neutral Cl loss channel in DEA to gaseous C$_2$HCl$_3$ leaving CCl$_2$CH⁻ as a loosely bound complex, parent molecule: trichloroethylene
functional: r²SCAN-D4//ωB97X-D3(BJ)
remark: not checked against measurements
thermochemical threshold at 0 K: 1.16 eV

the gas-phase dissociative ionization e⁻ + SiOBr2 → SiBr2⁺ + O + 2 e⁻
functional: CCSD(T)//ωB97X-D3(BJ)
remark: not checked against measurements
thermochemical threshold at 0 K: 14.72 eV

gas-phase ion-pair formation e⁻ + CuCp(PH3) → Cu(PH3)⁺ + Cp⁻ + e⁻
functional: B2GP-PLYP-D3(BJ)//ωB97X-D3(BJ)
remark: not checked against measurements
thermochemical threshold at 0 K: 7.77 eV

gas-phase dissociative ionization e⁻ + SnEt3Cl → SnEt2Cl + C2H5⁺ + 2 e⁻
functional: PBE0-D3(BJ)//ωB97X-D3(BJ)
remark: not checked against measurements
thermochemical threshold at 0 K: 10.78 eV

the gas-phase dissociative ionization e⁻ + TaCl2(OH) → TaCl(OH) + Cl⁺ + 2 e⁻
functional: CCSD(T)//ωB97X-D3(BJ)
remark: not checked against measurements; a ground state's spin is unsure
thermochemical threshold at 0 K: 17.78 eV

gas-phase dissociative ionization e⁻ + GaCl2(SMe) → GaCl2 + SMe⁺ + 2 e⁻
functional: CCSD(T)//ωB97X-D3(BJ)
remark: not checked against measurements
thermochemical threshold at 0 K: 12.56 eV

gas-phase ion-pair dissociation e⁻ + ReH$_2$ → ReH⁺ + H⁻ + e⁻
functional: B2GP-PLYP-D3(BJ)//ωB97X-D3(BJ)
remark: not checked against measurements; a ground state's spin is unsure
thermochemical threshold at 0 K: 9.41 eV

gas-phase dissociative electron attachment e⁻ + TiCl3(OtBu) → TiCl2(OtBu)⁻ + Cl
functional: r²SCAN-D4//ωB97X-D3(BJ)
remark: not checked against measurements
thermochemical threshold at 0 K: 3.20 eV

gas-phase dissociative ionization e⁻ + SiCpMe3 → SiCpMe2⁺ + CH3 + 2 e⁻
functional: PBE0-D3(BJ)//ωB97X-D3(BJ)
remark: not checked against measurements
thermochemical threshold at 0 K: 9.23 eV

the gas-phase dissociative ionization e⁻ + SO(OH) → SO + OH⁺ + 2 e⁻
functional: B2GP-PLYP-D3(BJ)//ωB97X-D3(BJ)
remark: not checked against measurements
thermochemical threshold at 0 K: 15.70 eV

gas-phase dissociative ionization e⁻ + Et2S → CH3CH2SCH2 + CH3⁺ + 2 e⁻, parent molecule: diethyl sulfide
functional: ωB97M-V//ωB97X-D3(BJ)
remark: not checked against measurements
thermochemical threshold at 0 K: 13.19 eV

gas-phase dissociative electron attachment e⁻ + AlH(iPr) → AlH⁻ + iPr
functional: ωB97M-V//ωB97X-D3(BJ)
remark: not checked against measurements
thermochemical threshold at 0 K: 1.33 eV